First-principles data

Within r2SCAN, ZnGeO3 (space group Pnma) is found to have a volume of 9.3 Å³/atom.
Within r2SCAN, InGa4AlSb6(010) (space group Cm, #8) (slab thickness = 6.5 Å) is found to have a surface energy of 0.48 J/m^2.